DFT results

crystal & symmetry & method & remark & result \\
\hline
ZnCr2(PO4)2 & No. 15 & HSE06 & - & maximum magnitude of the atomic-sphere moment μ(Cr) 3.16 Bohr magnetons \\
La5CoIn & No. 123 & r2SCAN & - & atomic volume 30.4 Å³ per atom \\
CuSeO3·2H2O & No. 19 & r2SCAN & - & density-of-states mass of conduction electrons 10 m_0; electron effective density of states (Nc) at 300 K 8.3e+20 per cm³; CB1–CB2 separation within the CBM spin channel 0.04 eV; effective mass of a hole (m*_h) 13 m_0; density-of-states mass m_d* for holes 13 m_0; valence band effective density of states N_v at 300 K 1.1e+21 per cm³ \\
FeZn2Al & No. 119 & r2SCAN & - & largest on-site spin moment (sphere-integrated) 2.28 Bohr magnetons \\
double perovskite Ca2ScSbO6 & - & r2SCAN & - & m_h* (16° from c*) 3.3 m_0; m_h* (∥ b) 5.2 m_0; m* of holes at 16° from the a-axis 5.3 m_0 \\
Ba2SrAu2 & No. 127 & r2SCAN & - & imaginary dielectric function ε_2 (interband only) at 3 eV 1.6; imaginary dielectric function ε_2 (interband only) at 5 eV 6.1 \\
V12PtGa3 & No. 47 & r2SCAN & - & d ln μ/d ln V of the magnetic moment μ 5.95; bulk modulus −V(∂P/∂V) 163 GPa \\
C9H24Al2N2 & No. 13 & r²SCAN+rVV10 & - & energy offset between the first and second valence bands 0.00 eV \\
Ca4GaBi & C2/c & r2SCAN & - & Ca 3d partial density of states at the Fermi level per eV per Ca atom 0.14; Ga 4s partial density of states at the Fermi level per eV per Ga atom 0.025; Ga 4p partial density of states at the Fermi level per eV per Ga atom 0.20; Bi 6s partial density of states at the Fermi level per eV per Bi atom 0.012; Bi 6p partial density of states at the Fermi level per eV per Bi atom 0.035 \\
HfPtAu & No. 129 & r2SCAN & - & computed VBM–CBM gap 0.00 eV \\
Cs3Hg2CdBr9 & No. 164 & r²SCAN+rVV10 & - & Cd–Br nearest-neighbor distance 2.74 Å; Hg–Br nearest-neighbor distance 2.77 Å; Cs–Br nearest-neighbor distance 3.90 Å \\
LiGaI3 & No. 11 & r²SCAN+rVV10 shifted to the HSE06 gap & - & index of refraction along b at a wavelength of 589 nm 2.25; refractive index at 589 nm nearly normal to the ab plane 2.26; refractive index for 589 nm light polarised at an angle of 8° to the a-axis 2.28 \\
KTl5Br6 & No. 12 & r²SCAN+rVV10 & - & m_e* 0.40 m_0 \\
CdAsP & I212121 & r2SCAN & - & electron mass parallel to the a-axis 0.12 m_0; electron effective mass along [001] 0.48 m_0; electron effective mass along [010] 0.96 m_0 \\
YbRhIn2 & No. 63 & r2SCAN & - & number of electrons in occupied 5s states per In atom 1.0; occupied In 5s band center relative to the Fermi level -6.02 eV; number of electrons in occupied 5p states per In atom 2.0; occupied In 5p band center relative to the Fermi level -2.91 eV \\
CrS2IO8 & C2/m & HSE06 & - & computed VBM–CBM gap 2.96 eV \\
C4H8N4O2 & No. 2 & r²SCAN+rVV10 shifted to the HSE06 gap & - & absorption threshold for vertical transitions at α = 1 μm⁻¹ 4.90 eV; computed onset–gap separation (E_onset − E_gap) 0.00 eV; absorption threshold for vertical transitions at α = 10 μm⁻¹ 5.01 eV; coefficient of direct absorption for 589 nm light 0.00 per μm; theoretical maximum power conversion efficiency of a 0.5 μm thick solar cell from direct absorption 0.0 % \\
Zr2TiIr9 & P4/mmm & r2SCAN & - & mean Bader atomic volume of zirconium 10.8 Å3; mean Bader atomic volume of titanium 8.4 Å3; mean Bader atomic volume of iridium 16.8 Å3 \\
Co2PdPt6 & No. 12 & r2SCAN & - & ΔH_f -0.09 eV/atom \\
Cr4ZnGaC2 & P-6m2 & r2SCAN & - & d ln μ/d ln V of the magnetic moment μ 1.17; bulk modulus −V(∂P/∂V) 134 GPa \\
TiMo6 & No. 166 & r2SCAN & metallic, and in good metals electrons carry most of the heat & electronic heat conductivity λ_e at 300 K by the Wiedemann–Franz–Lorenz law 110 W/(m·K); B/G 2.31; longitudinal sound velocity 6.43 km s⁻¹; transverse elastic wave velocity v_t 3.37 km s⁻¹; average speed of sound 3.77 km s⁻¹; Debye temperature θ_D 449 K; κ_L,min 1.2 W/(m·K) \\
Sr2LaTi2O7 & No. 8 & r²SCAN+U & - & number of electrons in occupied 2p states per O atom 5.0; occupied O 2p band center relative to the Fermi level -5.26 eV \\
Pr3TaO7 & No. 63 & r2SCAN & 4f levels left out & energy above hull (E_hull) 6 meV/atom; D_calc 7.36 g/cm³; ΔE_f with SOC -3.528 eV/atom \\
KSc5Po8 & No. 12 & r²SCAN+rVV10 & - & number of electrons in occupied 3p states per K atom 6.0; VBM-referenced center of mass of the occupied K 3p partial DOS -15.42 eV; number of electrons in occupied 3d states per Sc atom 1.7; VBM-referenced center of mass of the occupied Sc 3d partial DOS -2.32 eV; number of electrons in occupied 6p states per Po atom 4.6; VBM-referenced center of mass of the occupied Po 6p partial DOS -2.56 eV \\